r2SCAN meta-GGA predicts that Rb2MoCl4Br2 [I4/mmm] has a volume per atom of 30.2 Å3/atom.
DFT (PBEsol) predicts that NaBaLaWO6 [F-43m] has a crystal density of 6.201 g/cc, an average nearest-neighbor distance of 2.186 Å, a cell length a of 8.528 Å and a La-site bond length averaged over the 6 nearest neighbours of 2.338 Å.